Computed values

Eu₂AsBr in R3̄m, #166
functional: r2SCAN+rVV10
calculated insulating-spin bandgap: 1.57 eV

6H-BaCrO₃ in P6₃/mmc, #194
functional: r2SCAN+U
calculated insulating-spin bandgap: 1.92 eV

Ba₃Fe₂O₇ in I4/mmm, #139
functional: r2SCAN+U
calculated insulating-spin bandgap: 1.43 eV

LuPu₂O₄ in Fd3̄m, #227
functional: r2SCAN+U
calculated insulating-spin bandgap: 4.40 eV

CsTl₂U₃Se₈ in Cm, #8
functional: r2SCAN+rVV10
calculated insulating-spin bandgap: 2.07 eV

CsNiUS₃ in Cmcm, #63
functional: r2SCAN+rVV10
calculated insulating-spin bandgap: 1.30 eV

K₃Ce₃MnS₈ in R3̄m, #166
functional: r2SCAN+rVV10
calculated insulating-spin bandgap: 2.01 eV

Sr₃Ni₂PuO₉ in P3̄m1, #164
functional: r2SCAN+U
calculated insulating-spin bandgap: 1.65 eV

LiAg₃Ir₂O₆ in C2/m, #12
functional: r²SCAN
calculated insulating-spin bandgap: 1.35 eV

AgRh₂F₁₁ in I4/mcm, #140
functional: r²SCAN
calculated insulating-spin bandgap: 2.12 eV

VCoNiAl in F4̄3m, #216
functional: r²SCAN
calculated insulating-spin bandgap: 0.91 eV

Rb₂CoFeSe₄ in Fddd, #70
functional: r2SCAN+rVV10
calculated insulating-spin bandgap: 1.34 eV

CsPu₂F₈ in C2/m, #12
functional: r2SCAN+U
calculated insulating-spin bandgap: 5.92 eV

NaNi3(CO3)4 in R32
functional: r2SCAN+U
calculated insulating-spin bandgap: 4.14 eV

Ag₂Mn₂InS₆ in C2/m, #12
functional: r²SCAN
calculated insulating-spin bandgap: 1.40 eV

LaEuAl₂O₆ in Imm2, #44
functional: r²SCAN
calculated insulating-spin bandgap: 4.40 eV

RbKAs in Pmma
functional: r2SCAN+rVV10
calculated insulating-spin bandgap: 0.42 eV

Pu6VO12 in P-1
functional: r2SCAN+U
calculated insulating-spin bandgap: 4.15 eV

Sr₂GdIrO₆ in C2/m, #12
functional: r²SCAN
calculated insulating-spin bandgap: 3.46 eV

Sr₂MnInSe₅ in Cmc2₁, #36
functional: r2SCAN+rVV10
calculated insulating-spin bandgap: 1.79 eV

NaPu₂F₈ in P1̄, #2
functional: r2SCAN+U
calculated insulating-spin bandgap: 6.03 eV

RbBa₂TeO₆ in P2₁/c, #14
functional: r²SCAN
calculated insulating-spin bandgap: 4.32 eV

Rb₂LiMnBr₆ in P3̄m1, #164
functional: r2SCAN+U+rVV10
calculated insulating-spin bandgap: 3.68 eV

Cr₂ZrO₇ in Pnnm, #58
functional: r2SCAN+U
calculated insulating-spin bandgap: 3.01 eV